DFT results

formula & system & method & remark & IR intensity per cell from the dynamic dipole normal to the surface [km/mol] \\
\hline
amorphous SiO2 with 4.1 OH per nm² & band of the C-C stretch of CH bonded to two C and Hf (one mode per cell) at the reacting site before the step O-H* + (O)2Hf(C5H5)(NMe2)* → (O)3Hf(C5H5)* + HNMe2 (earlier: HfCp(NMe2)3 binds at O-H and loses NMe2 as HNMe2, then the grafted group loses NMe2 as HNMe2 to another O-H), 1.5 nm² cell & rev-vdW-DF2 & not checked against measurements; one small patch, and a learned potential made the glass & 0.0 \\